DFT results

rev-vdW-DF2 run on uncoated TiN(100) substrate, ordered monolayer of the amine C12H27N (R-NH2 → RNH2*, R = dodecyl), molecules packed at 3.2 per nm², 2 to a cell (remark: not checked against measurements) finished: average reaction energy per adsorbate (uncoated surface and gas as reference, negative = favourable) = -1.82 eV, energy change per unit area on reaction of the gas with the uncoated surface (negative if energy is released) = -5.8 eV/nm², bare-surface work function Φ_0 = 3.18 eV
r2SCAN ΔSCF on r2SCAN+rVV10 geometries run on bare Ru(0001), C atom (bonded to H and 2 C, and to 2 Ru of the surface; one of 2 alike) of intact adsorbed Pt(MeCp)Me3, coverage 0.99 per nm² (remark: not checked against measurements; partly dissociated, with a bond stretched by over 18%; at best metastable, as a reacted form is lower) finished: core-level C 1s binding-energy shift (relative to C bonded to H, 2 C and Pt in gaseous Pt(MeCp)Me3, 1.43, 1.43 and 2.33 Å from its heavy neighbours, after adding the adsorbate-free surface's work function) = -0.41 eV, initial-state part of the C 1s shift (relative to C bonded to H, 2 C and Pt in gaseous Pt(MeCp)Me3, 1.43, 1.43 and 2.33 Å from its heavy neighbours, after adding the adsorbate-free surface's work function) = 2.15 eV, final-state (screening) part of the C 1s shift (relative to C bonded to H, 2 C and Pt in gaseous Pt(MeCp)Me3, 1.43, 1.43 and 2.33 Å from its heavy neighbours, after adding the adsorbate-free surface's work function) = -2.56 eV
rev-vdW-DF2//r2SCAN+rVV10 run on rearranged form of bare β-Ga2O3(010), after replacing 0.7 O per nm² by S, lateral cell area of 1.37 nm² finished: shift of the vacuum level from the unmodified surface, relative to the potential deep in the slab = 0.02 eV
HSE06 run on Sr-Zr co-doped wurtzite AlN with 25% Sr and 25% Zr on the cation sites, σ = 0, monodomain, single SQS configuration, Al₂₄Sr₁₂Zr₁₂N₄₈ (remark: not checked against measurements) finished: second-order elastic constant C11 = 206 GPa, second-order elastic constant C12 = 112 GPa, second-order elastic constant C13 = 96 GPa, second-order elastic constant C33 = 141 GPa, second-order elastic constant C44 = 65 GPa
PBEsol run on perovskite BaTiO₃ with 1 substitutional Ba_Ti and 1 V_O in 8 formula units, lowest-energy configuration found, zero stress, space group Cm, pseudocubic axes with a ≤ b ≤ c (remark: the same calculation in r2SCAN+rVV10 missed its lab check; the cell is polar, so this may be a frozen ferroelectric's response) finished: frequency of the a-polarised soft phonon = 61 cm-1, ω_soft (E ∥ b) = 61 cm-1, soft-mode frequency along the c axis = 61 cm-1, soft-mode share of the a-axis lattice permittivity = 0.13, soft-mode share of the b-axis lattice permittivity = 0.13, soft-mode share of the c-axis lattice permittivity = 0.11
LAK on r2SCAN geometries run on InGaZnO₄ (amorphous), O atom (bonded to 2 Ga and 1 Zn; 2.78 Å from the defect) at an O vacancy holding one H (charge +1; as H on metal; the missing O was bonded to 2 Ga and 1 Zn; nearest metals Ga at 1.8 Å, Zn at 2.0 Å, Ga at 2.8 Å, Zn at 3.2 Å and In at 3.3 Å) (remark: such values missed their lab check; a learned potential made the glass) finished: ¹⁷O QCC (C_Q) = 4.72 MHz
PBE0-D3(BJ) run on gas-phase reaction PH2(NHMe) → PH2 + NHMe finished: P-N bond distance to the departing ligand in the reactant complex = 1.695 angstrom, Wiberg-Mayer bond order to the leaving group (total) = 0.98, relaxed force constant of the cleaved bond, before cleavage = 368 N/m, atoms-in-molecules (AIM) charge on the leaving ligand in the reactant = -0.68 e, electronic bond dissociation energy without fragment relaxation = 318 kJ/mol
LAK run on hafnium lead carbide (space group P6₃/mmc) (remark: not checked against measurements) finished: resistivity–mean free path product for transport along a, constant-λ approximation = 9.78 ×10⁻¹⁶ Ω m², ρ₀λ product along c (constant mean free path approximation) = 40.7 ×10⁻¹⁶ Ω m², ρλ averaged over directions at constant λ = 13.1 ×10⁻¹⁶ Ω m²